DFT results

We ran DFT (r2SCAN) on manganese at an interstitial site in calcium palladium arsenide Ca₂Pd₉As₃ [C2/c] and found that its V(host + one Mn atom) − V(host) is 19.0 Å^3 and its change in total magnetization of the cell upon insertion of one Mn atom is 4.16 μ_B.
When interstitial Mn in Mo2GaC MAX phase [P63/mmc] is calculated with DFT (r2SCAN), the V(host + one Mn atom) − V(host) is 10.7 Å^3 and the change in total magnetization of the cell upon insertion of one Mn atom is 2.77 μ_B.